Q: What does r2SCAN give for Sc3MgGa2 (P-3m1)?
A: The mean Bader basin volume (Sc) is 13.5 Å³, the mean Bader basin volume (Mg) is 10.2 Å³ and the mean Bader basin volume (Ga) is 33.8 Å³.

Task: estimate the r2SCAN result for Sr3Ga4Al2 (#187).
Answer: mean Bader basin volume (Sr) 21.2 Å³, mean Bader basin volume (Ga) 31.1 Å³ and mean Bader basin volume (Al) 22.2 Å³

Q: What does r2SCAN give for Hf4ON (#14)?
A: The mean Bader basin volume (Hf) is 17.5 Å³, the mean Bader basin volume (O) is 10.1 Å³ and the mean Bader basin volume (N) is 11.5 Å³.

Q: What does r2SCAN give for Ca2AuGa3 (Cm)?
A: The mean Bader basin volume (Ca) is 14.0 Å³, the mean Bader basin volume (Au) is 29.9 Å³ and the mean Bader basin volume (Ga) is 23.0 Å³.

Task: estimate the r2SCAN result for Ti4MoRh3 (#139).
Answer: mean Bader basin volume (Ti) 9.6 Å³, mean Bader basin volume (Mo) 19.3 Å³ and mean Bader basin volume (Rh) 20.3 Å³

Task: estimate the r2SCAN result for MnNb4C2S4 (#10).
Answer: mean Bader basin volume (Mn) 10.7 Å³, mean Bader basin volume (Nb) 11.8 Å³, mean Bader basin volume (C) 12.0 Å³ and mean Bader basin volume (S) 22.0 Å³

Q: What does r2SCAN+U give for beta-AgCuPO4?
A: The mean Bader basin volume (Ag) is 18.9 Å³, the mean Bader basin volume (Cu) is 9.8 Å³, the mean Bader basin volume (P) is 2.8 Å³ and the mean Bader basin volume (O) is 13.3 Å³.

Q: What does r2SCAN+rVV10 give for C12H32Br2CuO10 (#2)?
A: The mean Bader basin volume (Cu) is 13.5 Å³, the mean Bader basin volume (H) is 5.5 Å³, the mean Bader basin volume (C) is 7.4 Å³, the mean Bader basin volume (O) is 14.4 Å³ and the mean Bader basin volume (Br) is 39.7 Å³.